Formula	Space group	System	Method	Remark	Result
amorphous ternary oxide containing indium and zinc in a mole ratio of 1 to 2	-	O atom (bonded to 3 In and 1 Zn; to 2 In and 2 Zn without the defect; 2.63 Å from the defect) at interstitial H (charge -1; as H on metal; nearest metals Zn at 1.9 Å, In at 1.9 Å, Zn at 1.9 Å, Zn at 3.2 Å and Zn at 3.2 Å)	LAK on r²SCAN geometries	such values missed their lab check; a learned potential made the glass; usually not the lowest form at this charge; includes a lasting rearrangement of the glass	¹⁷O quadrupole coupling C_Q (eQV_zz/h) 1.97 MHz
ZnEt2 adsorbed on fluorinated monoclinic ZrO2(001), with 7.5 bridging F per nm²	-	coverage 0.93 per nm², intact	HSE06-D3//r²SCAN+rVV10	not checked against measurements	binding energy to the surface (negative if bound) -1.25 eV
Si(100)-(2×1), with one F on each dimer atom	-	etch step CF3(g) → CF3 (on the site's neighbour Si), with none of the surface's bonds parted (the first reaction of CF3• near the Si-Si back bond of (*Si)2(*SiF)SiF), 1.18 nm² cell	transition-state theory on HSE06-D3(BJ)//r²SCAN+rVV10 with a CCSD(T) cluster correction	this method missed its lab check on barriers; another bond may react more easily; semilocal DFT tends to lower or remove radicals' barriers	base-10 logarithm of the reaction rate in s⁻¹ per unoccupied site, starting from the gaseous reactant at 1 Torr and 25 °C -6.2; base-10 logarithm of the reaction rate in s⁻¹ per unoccupied site, starting from the gaseous reactant at 1 Torr and 250 °C -3.0; base-10 logarithm of the reaction rate in s⁻¹ per unoccupied site, starting from the gaseous reactant at 1 Torr and 600 °C -1.1; log10 of the rate constant in s⁻¹ for reaction from the adsorbed state at 25 °C 2.3; log10 of the rate constant in s⁻¹ for reaction from the adsorbed state at 250 °C 6.2
AlAs	-	C_As-Vac_As complex, charge +2, Cs symmetry, local vibrational mode: the highest of 8, mainly a stretch of Al-C	RPBE at r²SCAN's lattice	the structure may be metastable in r2SCAN	harmonic vibrational frequency (64-site supercell, single k-point) 706 1/cm
Al2SbAs	P-4m2	Cu_Al, an ordered alloy	r²SCAN+rVV10 with HSE06 band edges	a further charge may be stable; this method missed its lab check	upper limit of the stable charge-state range 0.00 e; lowest stable defect charge state -2 e
hydroxylated (101) face of α-cristobalite SiO2 with 4.9 OH nm⁻² present as single silanols	-	band of the wag of CH2 bonded to C and Mo (mixed with the rock of CH3 bonded to C; one mode per cell) at the reacting site after the step O-MoCl4* + BEt3 → O-MoEtCl3* + BEt2Cl (earlier: MoCl5 binds at O-H and loses Cl as HCl), 1.6 nm² cell	PBEsol	such values missed their lab check in r2SCAN+rVV10; the product may have lower forms	harmonic frequency 1095 1/cm
monoclinic HfO2	P21/c	Nb_Hf-Sr_Hf complex, charge -2, spin 1/2, about C1 symmetry, nucleus: O with 1 Nb at 2.04 Å and 2 Hf at 2.06 to 2.12 Å, 2.04 Å from the atom with the most spin	DD-PBE0 on HSE06 geometries	-	a_iso(¹⁷O) 3.08 MHz; anisotropic ¹⁷O hyperfine coupling constant b (A∥ = a + 2b) -3.80 MHz; Voronoi spin population of the atom 0.035 electrons
amorphous ZrSiO4 with one added Mo atom	-	charge +2, mean over cells	DD-PBE0 on r²SCAN geometries	not checked against measurements; a learned potential made the glass	barrier for 10 Å migration out of its deepest site 2.53 eV
2H-WSe2	P63/mmc	N_Se-N_Se complex, 2H polytype, at the measured lattice, charge 0, Cs symmetry, local vibrational mode: the 4th highest of 8, shared by the defect's N and N	r2SCAN	-	harmonic vibrational frequency 567 1/cm; harmonic wavenumber ν̃ with both of the defect's nitrogen-14 atoms replaced by nitrogen-15 548 1/cm
step Ru(acac)2(CO)2* → Ru(CH3C(O)CHC(CH2)O)(acac)(CO)2* + H* on an Ru(0001) slab carrying 5.0 preadsorbed CH3 per nm²	-	1.59 nm² cell, acac: acetylacetonate	optB88-vdW//rev-vdW-DF2	the same calculation in rev-vdW-DF2 missed its lab check on clean surfaces' barriers; any barrier to entering the layer is left out	apparent activation energy relative to the gas-phase reactant -1.63 eV
wurtzite BeO	P63mc	B_Be-Vac_Be complex, in its lowest form at each charge	HSE06	not checked against measurements	relaxation volume at charge -1, Fermi level at the top of the valence band 1.0 Å3; relaxation volume for q = -1, E_F at the CBM -7.1 Å3; linear strain dependence of the formation energy under in-plane biaxial tension on (001), defect charge -1, Fermi level pinned at the valence band edge -74 meV/%; lowest slope of formation energy vs. tensile strain among defect orientations, uniaxial stress along [100], charge -1, Fermi level at the valence band maximum -30 meV/%; max. dE_f/dε over orientations (uniaxial stress ∥ [100], tensile ε > 0, q = -1, E_F = E_VBM) -27 meV/%
reaction Ni(acac)2(g) + 23 O3(g) → Ni(s) + 10 CO2(g) + 23 O2(g) + 7 H2O(g)	-	acac: acetylacetonate	ωB97M(2) with measured sublimation enthalpies	the same calculation in ωB97M-V missed its lab check	ΔH_r at 298 K -91.90 eV